Q: What does r2SCAN give for Pb6SnSe7 (R-3m)?
A: The enthalpy of formation is -0.64 eV/atom.

Task: estimate the PBEsol result for monoclinic In3GaTeSe2S (Pm, no. 6) (remark: doubtful: it relaxed to a cell whose proportions differ from the given one's by over 8%).
Answer: enthalpy of formation -0.41 eV/atom

Q: What does vdW-DF2 give for CdHg2Zn2Se5 (I-4m2) (remark: doubtful: it includes the strain energy of another functional's geometry)?
A: The enthalpy of formation is -0.34 eV/atom.

Task: estimate the PBEsol result for hexagonal CaNi3Zn2 (P6/mmm, no. 191).
Answer: enthalpy of formation -0.27 eV/atom

Task: estimate the LDA result for ZnHg2SSe2 (Cmc21) (remark: doubtful: it includes the strain energy of another functional's geometry).
Answer: enthalpy of formation -0.37 eV/atom

Task: estimate the r2SCAN result for trigonal Mg2LaS3 (P-3m1, no. 164).
Answer: enthalpy of formation -1.84 eV/atom

Q: What does r2SCAN give for cubic LiPbIrH6 (F-43m, no. 216)?
A: The enthalpy of formation is -0.19 eV/atom.

Q: What does PET-OMAD-S+D3(BJ) (machine-learned potential) give for YHTe2 (P21/m)?
A: The enthalpy of formation is -0.76 eV/atom.

Q: What does LAK give for tetragonal CaRuSn (P4/nmm, no. 129)?
A: The enthalpy of formation is -0.41 eV/atom.

Q: What does HSE06 give for monoclinic Ti2MoTe6 (C2/m, no. 12) (remark: doubtful: it includes the strain energy of another functional's geometry)?
A: The enthalpy of formation is -0.56 eV/atom.

Q: What does r2SCAN give for TaNb3Ru6 (Amm2)?
A: The enthalpy of formation is -0.21 eV/atom.

Q: What does SevenNet-l3i5 (machine-learned potential) give for hexagonal potassium aluminate (P63/mmc, no. 194)?
A: The enthalpy of formation is -2.34 eV/atom.
Experiment gives KAlO2 (Pbca) a formation enthalpy of -1141 kJ/mol (298 K).